We ran rev-vdW-DF2 on tetragonal strontium copper antimonide SrCu₂Sb₂ (P4/nmm) ((001) biaxial strain, ε = -1%) and found that its electronic density of states near the Fermi level (within about 0.2 eV) is 0.306 states/eV per atom, its ΔE vs. the undeformed cell is 0.616 meV atom⁻¹ and its avg. in-plane stress (+ = tension) is -0.820 GPa.
When rhombohedral tin lead germanide SnPbGe₂ (R3m) (uniaxially strained by +0.5% along [0001]) is calculated with revPBE, the electronic density of states near the Fermi level (within about 0.2 eV) is 0.112 states/eV per atom.
We ran LDA on orthorhombic As₂Au₄P₂PbSi (Amm2) and found that its electronic density of states near the Fermi level (within about 0.2 eV) is 0.358 states/eV per atom.
We ran r2SCAN on rhombohedral tantalum chromium silicide TaCr₃Si₄ (R3) and found that its electronic density of states near the Fermi level (within about 0.2 eV) is 0.808 states/eV per atom.
We ran PBE on orthorhombic intermetallic ZnMn₅Ir₂ (Amm2) (same cell size and shape as MgMn₅Ir₂) (remark: doubtful) and found that its electronic density of states near the Fermi level (within about 0.2 eV) is 1.076 states/eV per atom, its spin polarisation near the Fermi level is -25.03 % and its largest local magnetic moment (spin contribution) is 3.073 μ_B.
When W7Mo (C2/m) is calculated with PBEsol, the electronic density of states near the Fermi level (within about 0.2 eV) is 0.494 states/eV per atom.
When Zr3CN2 (P-3m1) is calculated with PBEsol, the electronic density of states near the Fermi level (within about 0.2 eV) is 0.309 states/eV per atom.
We ran PBEsol on a sheet of NbS2 and found that its electronic density of states near the Fermi level (within about 0.2 eV) is 0.609 states/eV per atom.
We ran rSCAN on cubic manganese (Fm3̄m) (at 2 GPa) (remark: doubtful) and found that its electronic density of states near the Fermi level (within about 0.2 eV) is 1.379 states/eV per atom and its mean carrier speed at the Fermi energy is 4.150 10⁵ m/s.
We ran GFN1-xTB (tight binding) on rhombohedral silicon carbide (R3̄m) and found that its electronic density of states near the Fermi level (within about 0.2 eV) is 0.228 states/eV per atom.
When trigonal ordered W₀.₅Mo₀.₅N (P3̄m1) (at 16 GPa) is calculated with PBE+SOC, the electronic density of states near the Fermi level (within about 0.2 eV) is 0.428 states/eV per atom and the mean carrier speed at the Fermi energy is 7.444 10⁵ m/s.
When tetragonal BIn₂Sb₃ (I4̄m2) is calculated with PBEsol, the electronic density of states near the Fermi level (within about 0.2 eV) is 0.127 states/eV per atom.
When rhombohedral Bi₂GeS₄ (R3̄m) (same cell size and shape as GeBi₂Se₄) is calculated with rev-vdW-DF2, the electronic density of states near the Fermi level (within about 0.2 eV) is 0.704 states/eV per atom.
When rhombohedral cesium neodymium telluride CsNdTe₂ (R3̄m) is calculated with WC (remark: not the ground state), the electronic density of states near the Fermi level (within about 0.2 eV) is 4.012 states/eV per atom, the mean carrier speed at the Fermi energy is 0.263 10⁵ m/s, the spin polarisation near the Fermi level is 100 % and the largest local magnetic moment (spin contribution) is 3.209 μ_B.
When orthorhombic chromium manganese oxide CrMnO₄ (Cmmm) (uniaxially strained by -0.75% along [100]) is calculated with PBE, the electronic density of states near the Fermi level (within about 0.2 eV) is 0.293 states/eV per atom, the spin polarisation near the Fermi level is -68.22 % and the largest local magnetic moment (spin contribution) is 2.391 μ_B.
When MoFe2Al (Fm-3m) is calculated with r2SCAN (remark: not the ground state; doubtful: the cell isn't fully relaxed), the electronic density of states near the Fermi level (within about 0.2 eV) is 1.080 states/eV per atom, the mean carrier speed at the Fermi energy is 2.475 10⁵ m/s, the spin polarisation near the Fermi level is -19.59 %, the elastic constant C11 is -16.44 GPa, the elastic constant C12 is -42.48 GPa and the elastic constant C44 is 127.6 GPa.
When rhombohedral ordered Hf₀.₄Zr₀.₆N (R3̄m) (uniaxially strained by -1.2% along [11̄00]) is calculated with PBEsol, the electronic density of states near the Fermi level (within about 0.2 eV) is 0.330 states/eV per atom, the ΔE vs. the undeformed cell is 1.830 meV atom⁻¹ and the uniaxial normal stress (compression negative) is -4.165 GPa.
When hexagonal cadmium lead selenide CdPbSe₂ (P6̄m2) is calculated with rVV10, the electronic density of states near the Fermi level (within about 0.2 eV) is 0.375 states/eV per atom.
We ran PW91 on Co5Cu3 (P-6m2) (on the lattice of Co5Pd3) and found that its electronic density of states near the Fermi level (within about 0.2 eV) is 0.873 states/eV per atom, its spin polarisation near the Fermi level is -62.82 % and its largest local magnetic moment (spin contribution) is 1.753 μ_B.
When orthorhombic intermetallic RuPdZn₂ (Pmm2) (+1% (010) biaxial strain, out-of-plane dimension fixed) is calculated with LDA, the electronic density of states near the Fermi level (within about 0.2 eV) is 0.733 states/eV per atom, the mean carrier speed at the Fermi energy is 3.560 10⁵ m/s, the ΔE vs. the undeformed cell is 3.186 meV atom⁻¹ and the avg. in-plane stress (+ = tension) is 4.016 GPa.
When WSe3 (P4/nmm) is calculated with WC (remark: doubtful), the electronic density of states near the Fermi level (within about 0.2 eV) is 0.301 states/eV per atom.
We ran optB88-vdW on orthorhombic hafnium monosilicide (Cmmm) and found that its electronic density of states near the Fermi level (within about 0.2 eV) is 0.448 states/eV per atom and its mean carrier speed at the Fermi energy is 5.122 10⁵ m/s.
We ran PBEsol on monoclinic ordered Hf₁.₅Zr₁.₅O (C2) ((001) biaxial strain, ε = -1%) and found that its electronic density of states near the Fermi level (within about 0.2 eV) is 0.653 states/eV per atom, its ΔE vs. the undeformed cell is 3.164 meV atom⁻¹ and its avg. in-plane stress (+ = tension) is -2.815 GPa.
We ran r2SCAN on orthorhombic intermetallic SrPd (Cmcm) and found that its electronic density of states near the Fermi level (within about 0.2 eV) is 0.238 states/eV per atom.